HSE06 run on Pd₅Ag₂CuAuSn₃ (space group Cm, monoclinic) (remark: doubtful: it includes the strain energy of another functional's geometry) finished: E_mix (ref. Pd₅Ag₂Cu₂Sn₃ and Pd₅Ag₂Au₂Sn₃, both Imm2) = -1.083 meV/atom